Simulation summary

- rutile TiO2 (P42/mnm), Mg on Ti's site next to Mg on Ti's site, charge -1, spin 1/2, about C1 symmetry, nucleus: Ti with 6 O at 1.80 to 2.16 Å, 2.16 Å from the atom with the most spin: DFT-HSE06 (remark: this charge is never the stable one) principal ⁴⁷Ti hyperfine value (smallest in size) 1.20 MHz, principal ⁴⁷Ti hyperfine value (middle in size) 1.30 MHz, principal ⁴⁷Ti hyperfine value (largest in size) 1.38 MHz, core-polarization part of the isotropic ⁴⁷Ti hyperfine coupling -0.37 MHz
- 4H-SiC (P63mc), N on C's site next to Ti on Si's site, 4H polytype, charge 0, spin 1/2, on the hexagonal site of C and the quasi-cubic site of Si, about Cs symmetry, nucleus: Ti with 3 C at 2.01 to 2.13 Å and 1 N at 2.11 Å, part of the defect and with the most spin: DFT-HSE06 (remark: transition-metal guests' couplings missed their lab check; much of the isotropic part may be the PAW potential's error; the orbital term is left out, and may be large) principal ⁴⁷Ti hyperfine value (smallest in size) 9.81 MHz, principal ⁴⁷Ti hyperfine value (middle in size) 32.1 MHz, principal ⁴⁷Ti hyperfine value (largest in size) 59.9 MHz, core-polarization part of the isotropic ⁴⁷Ti hyperfine coupling 51.2 MHz